[r2SCAN] Cd2Ge3O8 (space group C2/m), +1.2% uniaxial strain along [100] (remark: doubtful): direction-averaged hole mass mh (harmonic mean) = 1.894 m_e
[r2SCAN] Al6Ba4O12Se (space group I-43m) (remark: doubtful): direction-averaged hole mass mh (harmonic mean) = 3.877 m_e
[PBEsol] La2Hf2SiO9 (space group C2/m), on the lattice of La2Ti2SiO9 (remark: doubtful): direction-averaged hole mass mh (harmonic mean) = 1.546 m_e
[SCAN] HfK2Li2S4 (space group C2/m), on the lattice of K2Li2HfSe4 (remark: doubtful): direction-averaged hole mass mh (harmonic mean) = 0.813 m_e
[PBEsol] ordered Ba0.25Ca0.75GeO3 (space group Pm), -3.6% biaxial strain in the (100) plane (remark: doubtful): direction-averaged hole mass mh (harmonic mean) = 1.108 m_e, elastic strain energy = 33.88 meV/atom
[r2SCAN+D3(BJ)] C6H14As4O4Te2 (space group P-1): direction-averaged hole mass mh (harmonic mean) = 1.758 m_e
[TPSS] HfMo2Se8 (space group P-3m1): direction-averaged hole mass mh (harmonic mean) = 0.478 m_e
[r2SCAN+D3(BJ)-ATM] La4O8Pt (space group Cmmm) (remark: doubtful): direction-averaged hole mass mh (harmonic mean) = 8.947 m_e